Simulation summary

Task: estimate the PET-OMAD-S (machine-learned potential) result for Na2AlGaSe4 (space group I-4).
Answer: elastic Debye temperature 188.1 K

Q: What does HISS give for Ba2AgCu (space group R3m)?
A: The elastic Debye temperature is 123.5 K.

Task: estimate the PBEsol result for KTlPb2Br6 (space group #146).
Answer: elastic Debye temperature 98.67 K

Task: estimate the B3LYP result for RbNaCdO2 (space group C2/m).
Answer: elastic Debye temperature 249.0 K